Computed values

In4Al2As3Sb3 (P1)
functional: LDA
calculated energy gap between occupied and unoccupied states: 0.024 eV

GaAl5P4Sb2 (Cm), Mg substituting for Al (site 3 of 5), 20% Mg
functional: PBEsol
calculated energy gap between occupied and unoccupied states: 0.000 eV